## amorphous SiO2 with a surface OH density of 4.1 nm⁻², loss peak (mostly the O-H stretch of OH bonded to Si; the lower in wavenumber of 2 such) in the infrared difference spectrum (after less before, reacting groups only, field normal to the surface, 20 cm-1 line width) of the step O-H* + SiH2I2 → O-SiH2I* + HI, supercell cross-section 1.5 nm²
r²SCAN+rVV10 results
remark: such values missed their lab check in r2SCAN+rVV10; one small patch, and a learned potential made the glass; the product may have lower forms
harmonic vibrational wavenumber ν̃: 3832 cm⁻¹

## β-Si3N4(0001) (NH2: 6.0 nm⁻², NH: 6.0 nm⁻²), band of the rock of NH2 bonded to Si (3 modes per cell) at the reacting site after the step N-H* + Hf(MeCp)2Me(OMe) → N-Hf(MeCp)2(OMe)* + CH4, supercell cross-section 1.5 nm²
r²SCAN+rVV10 results
remark: such values missed their lab check in r2SCAN+rVV10; the product may have lower forms
harmonic freq. (intensity-weighted avg.): 898 cm⁻¹
harmonic wavenumber after deuteration (H → D): 682 cm⁻¹

## H-covered Si(001)-2×1, band of the scissor of SiH2 bonded to two Si (one mode per cell) at the reacting site before the step H* + H* → H2(g) (with one atom from each of two neighbouring top atoms that aren't dimerised (SiH-H and GeH-H); each site atom also has an outer H), 2.4 nm² cell
r²SCAN+rVV10 results
harmonic vibrational wavenumber ν̃: 911 cm⁻¹
harmonic wavenumber after deuteration (H → D): 657 cm⁻¹

## hydroxylated alpha-Al2O3 (0001) carrying 15.3 × 10¹⁴ bridging OH/cm², band of the bend of OH bonded to two Al (the 3rd highest in wavenumber of 3 such; one mode per cell) at the reacting site before the step O-H* + Hf(MeCp)2Me(OMe) → O-Hf(MeCp)2(OMe)* + CH4, supercell cross-section 1.4 nm²
rev-vdW-DF2 results
remark: such values missed their lab check in r2SCAN+rVV10; less sure, as it couples to atoms that were held
harmonic vibrational wavenumber ν̃: 740 cm⁻¹

## H-covered (0001) surface of 4H-SiC with steps one bilayer high, loss peak (mostly the Si-H stretch of SiH bonded to three C) in the infrared difference spectrum (after less before, reacting groups only, field normal to the surface, 20 cm-1 line width) of the step H* + H* → H2(g) (at an atom of a step's edge and the lower terrace's nearest (C-H and Si-H); with very narrow terraces), supercell cross-section 2.6 nm²
r²SCAN+rVV10 results
remark: the product may have lower forms
harmonic vibrational wavenumber ν̃: 2164 cm⁻¹

## H-passivated diamond(111) with a single H on each top-layer C, band of the antisymmetric Hf-Cl stretch of Cl bonded to Hf (2 modes per cell) at the reacting site after the step C-H* + HfCl4 → C-HfCl3* + HCl, supercell cross-section 0.9 nm²
rev-vdW-DF2 results
remark: the product may have lower forms
harmonic freq. (intensity-weighted avg.): 363 cm⁻¹

## InGaZnO4 in P2/m, fluorine dopant on an oxygen site neighboring a nitrogen dopant on an oxygen site, Ga and Zn ordered in rows, charge 0, C1 symmetry, local vibrational mode: the only one
HSE06 at r²SCAN's lattice results
remark: its lab check passed, but had no case like this
ω_harm: 757 cm⁻¹

## bare AlN(10-10), band of the Mo-O stretch of O bonded to Al and Mo (mixed with the Al-O stretch of O bonded to Al and Mo; one mode per cell) at the reacting site after the step MoO2Cl2 → MoO2Cl* + Cl*, supercell cross-section 0.9 nm²
rev-vdW-DF2 results
remark: the product may have lower forms
harmonic vibrational wavenumber ν̃: 772 cm⁻¹